Simulation summary

crystal & case & theory & remark & result \\
\hline
NH$_2$/NH-terminated β-Si$_3$N$_4$(0001) (6.0 NH$_2$ nm⁻², 6.0 NH nm⁻²) & band of the scissor of SiH2 bonded to I and N (one mode per cell) at the reacting site after the step N-H* + SiH2I2 → N-SiH2I* + HI, 1.5 nm² cell & r2SCAN+rVV10 & not checked against measurements; the product may have lower forms & infrared intensity (per cell, field normal to the surface) 4.9 km/mol \\
NH$_2$-terminated α-cristobalite SiO$_2$(101) (4.9 NH$_2$/nm²) & band of the antisymmetric N-H stretch of weakly hydrogen-bonded NH2 bonded to Si (8 modes per cell), 1.6 nm² cell & DFT-PBEsol & not checked against measurements; one of several forms of this termination; rough, from few k-points & infrared intensity (per cell, summed over both in-plane directions) 290 km/mol \\
hydroxylated (0001) surface of α-Al$_2$O$_3$ at a bridging OH coverage of 15.3 nm⁻² & band of the O-H stretch of weakly hydrogen-bonded OH bonded to two Al (mixed with the O-H stretch of hydrogen-bonded OH bonded to two Al; one mode per cell) at the reacting site after the step O-H* + MoF6 → O-MoF5* + HF, 1.4 nm² cell & DFT-PBEsol & not checked against measurements; the product may have lower forms; rough, from few k-points & infrared intensity (per cell, summed over both in-plane directions) 6.2 km/mol \\
otherwise H-passivated (110) surface of Si & band of the Si-H stretch of SiH bonded to three Si (2 modes per cell) at the reacting site before the step SiH2Cl2(g) → SiHCl2* + H* (at two bonded surface atoms (bare Si and bare Si)), 1.3 nm² cell & r2SCAN+rVV10 & not checked against measurements; this method's intensities are noisy on Si and Ge, and weak ones by twofold or more & infrared intensity (per cell, field normal to the surface) 21 km/mol \\
OH-covered monoclinic HfO$_2$($\bar{1}$11) (2.3 terminal OH nm⁻², 2.3 bridging OH nm⁻²) & band of the bend of OH bonded to two Hf (mixed with the Hf-O stretch of OH bonded to two Hf; the 4th highest in wavenumber of 5 such; one mode per cell) at the reacting site after the step O-H* + HfCl4 → O-HfCl3* + HCl, 1.3 nm² cell & DFT-PBEsol & not checked against measurements; the product may have lower forms; less sure, as it couples to atoms that were held; rough, from few k-points & infrared intensity (per cell, summed over both in-plane directions) 84 km/mol \\
amorphous Ta$_2$O$_5$ surface with 4.7 OH groups per nm² & band of the bend of OH bonded to two Ta (the lower in wavenumber of 2 such; one mode per cell), 1.3 nm² cell & rev-vdW-DF2 & not checked against measurements; one small patch, and a learned potential made the glass & infrared intensity (per cell, field normal to the surface) 28 km/mol \\
H-terminated Ge(100)-(2×1) (one H per dimer atom) & band of the Ge-Si stretch of Si bonded to three C and Ge (mixed with the motion of the slab's own bonds; one mode per cell) at the reacting site after the step Ge-H* + SiMe3(NMe2) → Ge-SiMe3* + HNMe2, 1.3 nm² cell & rev-vdW-DF2 & not checked against measurements; the product may have lower forms & infrared intensity (per cell, field normal to the surface) 2.8 km/mol \\
hydroxylated bixbyite Y2O3(111), with 3.1 bridging OH per nm² & band of the bend of OH bonded to three Y (the lower in wavenumber of 2 such; 6 modes per cell), 1.9 nm² cell & DFT-PBEsol & not checked against measurements; rough, from few k-points & infrared intensity (per cell, summed over both in-plane directions) 990 km/mol \\
bare AlN(10-10) & band of the Al-N stretch of N bonded to Al and two C (mixed with the motion of the slab's own bonds; one mode per cell) at the reacting site after the step SiMe3(NMe2) → SiMe3* + NMe2*, 0.9 nm² cell & rev-vdW-DF2 & not checked against measurements; the product may have lower forms & infrared intensity (per cell, field normal to the surface) 3.5 km/mol \\
bare Mo(110) surface & band of the twist of NH2 bonded to two Mo (one mode per cell) at the reacting site after the step NH3 → NH2* + H* (NH3 dissociates at a bond to H), 1.1 nm² cell & rev-vdW-DF2 & not checked against measurements; the product may have lower forms & infrared intensity (per cell, field normal to the surface) 0.1 km/mol \\